Calculated properties

Task: estimate the harmonic transition-state theory on rev-vdW-DF2 result for N-N bond scission in adsorbed N2 to give 2 N* on Ir(211) precovered by 11.0 F nm⁻² (supercell area of 1.09 nm²) (remark: this method missed its lab check on clean surfaces' barriers; the layer rearranges into a higher form than its reference, and a lower one may exist; the barrier may be too high, as the path starts above the reactants' lowest state).
Answer: log10 k_fwd (s⁻¹) at 200 °C -9.7, log10 k_fwd (s⁻¹) at 300 °C -6.0, log10 k_fwd (s⁻¹) at 400 °C -3.3 and log10 of the reverse rate constant in s⁻¹ at 300 °C, per site at unit coverages 9.5

Task: estimate the ωB97M-V/C-PCM//B3LYP-D4 result for the aq. reaction producing SiF(OH)(GeH3)(SiH3) + H2 from HF + SiH(OH)(GeH3)(SiH3) (in pure water, 1 M undissociated molecules, continuum solvation only) (remark: checked against only a few measurements).
Answer: reaction Gibbs energy ΔrG at 25 °C -113.2 kJ/mol